DFT results

wurtzite AlN (P63mc), W on Al's site, net spin 1 μB at charge +2 and 2 μB at charge +1; DFT (r2SCAN) (remark: such values missed their lab check); relaxation energy (charge +2, from the geometry of charge +1) 0.74 eV; Huang Rhys factor (charge +2, from the geometry of charge +1) 13; effective phonon energy (charge +2, along the +2/+1 configuration coordinate) 49 meV; relaxation energy (charge +1, from the geometry of charge +2) 0.75 eV; Huang Rhys factor (charge +1, from the geometry of charge +2) 13; effective phonon energy (charge +1, along the +2/+1 configuration coordinate) 48 meV